Calculations on LiBiO3 (C2/m) with PBEsol yield a lowest optical phonon at the zone centre (negative if imaginary) of 79.00 cm⁻¹. Calculations on Hf2ZrTiO8 (Pmm2) with PBEsol yield a formation energy of -3.36 eV/atom.